Computed values

monoclinic ordered IrAsTe0.5Se0.5 in #4 by r2SCAN meta-GGA -> ρ 10.86 g/cm³, average nearest-neighbor distance ⟨dNN⟩ 2.497 Å, cell length a 6.095 Å, unit-cell edge length b 6.097 Å, unit-cell parameter c 6.097 Å, conventional unit cell angle β 90.87 °